First-principles data

formula; case; functional; remark; result
substitutional N on an O site near the amorphous Al2O3/amorphous InGa3Zn2O8 interface; distance to interface 1 = 2.5 Å, in a-InGa3Zn2O8, nearest neighbors 2 × Ga, 2 × Zn; HISS; "one site in one model; a metastable level in HSE06; the glass itself may hold the carrier; includes a wider rearrangement of the stack; not converged with the cell's size; an unsure charge correction; the same calculation in HSE06 missed its lab check"; "ε(+5/+4) − E_VBM, a-InGa3Zn2O8 3.04 eV; ε(+4/+3) − E_VBM, a-InGa3Zn2O8 3.19 eV; ε(+2/+1) − E_VBM, a-InGa3Zn2O8 2.97 eV"
Si nitride Si-N bond cleavage by HF2⁻ (Si(NH2)2(OH)-NHSiH3 cluster, aqueous phase); no explicit water beyond the model, etchant concentration 1 mol·L⁻¹, associative mechanism; ωB97M-V/C-PCM//B3LYP-D4; "this method missed its lab check; the change with temperature is unreliable; probably overstates the barrier, as another protonated group would leave first; with so few waters the barrier may be far off; ωB97M-V's Si-N barriers are far below those from measured etch rates"; lg(k/s⁻¹) per bond from Eyring theory at 80 °C and c(etchant) = 1 mol/L 2.4